Simulation summary

amorphous Al₂O₃ with 7.2 OH/nm², trichloro(cyclopentadienyl)hafnium adsorbed, 1.11 nm² slab cell, gas phase at 10 Pa by transition-state theory on r2SCAN+rVV10 (remark: not checked against measurements; includes a surface proton's move; one patch of a glass that a learned potential made; the slab has a lower form) → log10 of the equilibrium fractional coverage of the molecular (non-dissociated) precursor state at 250 °C, ignoring its reactions 0.0
clean W(110), trimethylaluminium adsorbed on a full inhibitor layer of acetic acid (bound by AcOH → C2H3O2* + ½ H2; 7.4 per nm²), 1.48 nm² slab cell, gas phase at 10 Pa by transition-state theory on r2SCAN+rVV10 (remark: not checked against measurements; with estimated vibrations) → log10 of the equilibrium fractional coverage of the molecular (non-dissociated) precursor state at 250 °C, ignoring its reactions -2.3
clean Ru(0001), bis(cyclopentadienyl)ruthenium adsorbed on a full inhibitor layer of acetylacetone (enol) (bound by Hacac → C5H7O2* + ½ H2; 2.5 per nm²), 1.57 nm² slab cell, gas phase at 10 Pa by transition-state theory on optB88-vdW//r2SCAN+rVV10 (remark: not checked against measurements; with estimated vibrations) → log10 of the equilibrium fractional coverage of the molecular (non-dissociated) precursor state at 250 °C, ignoring its reactions -4.1
amorphous SiO₂ with 4.1 OH/nm², tetrakis(dimethylamido)zirconium adsorbed on a full inhibitor layer of (dimethylamino)trimethylsilane (bound by SiMe3(NMe2) + H* → SiC3H9* + C2H7N; 2.8 per nm²), 1.45 nm² slab cell, gas phase at 10 Pa by transition-state theory on HSE06-D3(BJ)//r2SCAN+rVV10 (remark: not checked against measurements; one patch of a glass that a learned potential made; the slab has a lower form; with estimated vibrations) → log10 of the equilibrium fractional coverage of the molecular (non-dissociated) precursor state at 250 °C, ignoring its reactions -8.5
a-Si₃N₄ with 4.3 NH₂/nm² and 4.3 NH/nm², bis(acetylacetonato)dioxomolybdenum adsorbed on a full inhibitor layer of acetylacetone (enol) (bound by Hacac + NH2* → C5H7O2* + NH3; 3.4 per nm²), less one molecule per cell,, 1.16 nm² slab cell, gas phase at 10 Pa by transition-state theory on r2SCAN+rVV10 (remark: not checked against measurements; crowded by its periodic images; one patch of a glass that a learned potential made; the slab has a lower form; with estimated vibrations) → log10 of the equilibrium fractional coverage of the molecular (non-dissociated) precursor state at 250 °C, ignoring its reactions -4.7
bare TiN(100), tetrakis(dimethylamido)hafnium adsorbed, 1.16 nm² cell, gas at 10 Pa by transition-state theory on rev-vdW-DF2//r2SCAN+rVV10 (remark: not checked against measurements) → log10 of the equilibrium fractional coverage of the molecular (non-dissociated) precursor state at 250 °C, ignoring its reactions 0.0
amorphous Si2N2O with 1.7 NH2, 3.4 OH and 3.4 NH per nm², Mo(CO)6 adsorbed, 1.18 nm² cell, gas at 10 Pa by transition-state theory on r2SCAN+rVV10 (remark: not checked against measurements; one patch of a glass that a learned potential made; the slab has a lower form) → log10 of the equilibrium fractional coverage of the molecular (non-dissociated) precursor state at 250 °C, ignoring its reactions -7.8
clean Cu(111), bis(ethylcyclopentadienyl)ruthenium adsorbed on a full inhibitor layer of 1,3-dimethylimidazol-2-ylidene (bound by IMe → C5H7N2* + ½ H2; 3.4 per nm²), less one molecule per cell,, 1.48 nm² slab cell, gas phase at 10 Pa by transition-state theory on rev-vdW-DF2//r2SCAN+rVV10 (remark: not checked against measurements; with estimated vibrations) → log10 of the equilibrium fractional coverage of the molecular (non-dissociated) precursor state at 250 °C, ignoring its reactions -8.1
clean Mo(110), MoCl5 adsorbed on a full inhibitor layer of pentanenitrile (bound by BuCN → C5H8N* + ½ H2; 2.6 per nm²), 1.54 nm² slab cell, gas phase at 10 Pa by transition-state theory on r2SCAN+rVV10 (remark: not checked against measurements; with estimated vibrations) → log10 of the equilibrium fractional coverage of the molecular (non-dissociated) precursor state at 400 °C, ignoring its reactions 0.0
(0001)-oriented hexagonal La₂O₃ with a hydroxyl-terminated surface carrying 10.0 OH sites per nm², (dimethylamino)trimethylsilane adsorbed, 1.20 nm² slab cell, gas phase at 10 Pa by transition-state theory on optB88-vdW//r2SCAN+rVV10 (remark: not checked against measurements; the slab has a lower form; the surface has many forms, and lower ones may exist) → log10 of the equilibrium fractional coverage of the molecular (non-dissociated) precursor state at 250 °C, ignoring its reactions -6.2
Cu₂O(100) with 5.6 bridging OH/nm² (model of native copper oxide), H2 adsorbed on a full inhibitor layer of bis(dimethylamino)dimethylsilane (bound by SiMe2(NMe2)2 + H* → SiC4H12N* + C2H7N; 1.4 per nm²), 1.43 nm² slab cell, gas phase at 10 Pa by transition-state theory on rev-vdW-DF2//r2SCAN+rVV10 (remark: r2SCAN+rVV10 missed its lab check on layers' densities and losses) → log10 of the equilibrium fractional coverage of the molecular (non-dissociated) precursor state at 250 °C, ignoring its reactions -8.6
hydroxylated wurtzite ZnO(0001), with 5.6 bridging OH per nm², MoO2Cl2 adsorbed, 1.08 nm² cell, gas at 10 Pa by transition-state theory on ωB97M-V//r2SCAN+rVV10 (remark: not checked against measurements; includes a rearrangement of the surface; the polar slab has an unscreened field) → log10 of the equilibrium fractional coverage of the molecular (non-dissociated) precursor state at 250 °C, ignoring its reactions 0.0
hydroxylated m-ZrO₂(1̄11), bridging OH coverage 4.5 nm⁻², HfCl4 adsorbed on a full inhibitor layer of butanal (bound by butanal + H* → C4H9O*; 3.0 per nm²), 1.33 nm² slab cell, gas phase at 10 Pa by transition-state theory on ωB97M-V//r2SCAN+rVV10 (remark: not checked against measurements; with estimated vibrations) → log10 of the equilibrium fractional coverage of the molecular (non-dissociated) precursor state at 250 °C, ignoring its reactions 0.0
amorphous TiO₂ with 4.1 OH/nm², tricarbonyl(trimethylenemethane)ruthenium adsorbed on a full inhibitor layer of trimethoxy(propyl)silane (bound by Si(nPr)(OMe)3 + H* → SiC5H13O2* + CH4O; 2.0 per nm²), less one molecule per cell,, 1.46 nm² slab cell, gas phase at 10 Pa by transition-state theory on optB88-vdW//r2SCAN+rVV10 (remark: not checked against measurements; one patch of a glass that a learned potential made; with estimated vibrations) → log10 of the equilibrium fractional coverage of the molecular (non-dissociated) precursor state at 250 °C, ignoring its reactions -4.5
amorphous HfO₂ with 6.7 OH/nm², dimethylbis(methylcyclopentadienyl)hafnium adsorbed on a full inhibitor layer of butanethiol (bound by BuSH + OH* → C4H9S* + H2O; 3.3 per nm²), 1.19 nm² slab cell, gas phase at 10 Pa by transition-state theory on optB88-vdW//r2SCAN+rVV10 (remark: not checked against measurements; one patch of a glass that a learned potential made; with estimated vibrations) → log10 of the equilibrium fractional coverage of the molecular (non-dissociated) precursor state at 250 °C, ignoring its reactions -4.9
clean Co(0001), trimethylaluminium adsorbed, 0.84 nm² slab cell, gas phase at 10 Pa by transition-state theory on r2SCAN+rVV10 (remark: a lower, reacted state exists; the adsorbed molecule has a nearly broken bond) → log10 of the equilibrium fractional coverage of the molecular (non-dissociated) precursor state at 250 °C, ignoring its reactions 0.0
clean Pt(111), tetrakis(dimethylamido)hafnium adsorbed on a full inhibitor layer of bis(dimethylamino)dimethylsilane (bound by SiMe2(NMe2)2 → SiC6H17N2* + ½ H2; 1.2 per nm²), 1.67 nm² slab cell, gas phase at 10 Pa by transition-state theory on optB88-vdW//r2SCAN+rVV10 (remark: not checked against measurements; with estimated vibrations) → log10 of the equilibrium fractional coverage of the molecular (non-dissociated) precursor state at 250 °C, ignoring its reactions -6.1
amorphous MoO₃, OH coverage 4.1 nm⁻² (native MoOx model), MoO2Cl2 adsorbed on a full inhibitor layer of 3-hexyne (bound by hexyne + H* → C6H11*; 2.7 per nm²), 1.46 nm² slab cell, gas phase at 10 Pa by transition-state theory on optB88-vdW//r2SCAN+rVV10 (remark: not checked against measurements; one patch of a glass that a learned potential made; with estimated vibrations) → log10 of the equilibrium fractional coverage of the molecular (non-dissociated) precursor state at 400 °C, ignoring its reactions -8.5
bare WC(0001), ending in W, bis(ethylcyclopentadienyl)ruthenium adsorbed on a full inhibitor layer of aniline (bound by aniline → C6H6N* + ½ H2; 3.4 per nm²), 0.88 nm² slab cell, gas phase at 10 Pa by transition-state theory on rev-vdW-DF2//r2SCAN+rVV10 (remark: not checked against measurements; crowded by its periodic images; with estimated vibrations) → log10 of the equilibrium fractional coverage of the molecular (non-dissociated) precursor state at 250 °C, ignoring its reactions -6.1
disordered RuO2 layer on Ru(0001), with 3.8 OH per nm² (a model of ruthenium's native oxide), acetylacetone (enol) adsorbed, 1.57 nm² cell, gas at 10 Pa by transition-state theory on optB88-vdW//r2SCAN+rVV10 (remark: not checked against measurements; its electronic state is in doubt; one patch of a glass that a learned potential made) → log10 of the equilibrium fractional coverage of the molecular (non-dissociated) precursor state at 250 °C, ignoring its reactions -4.0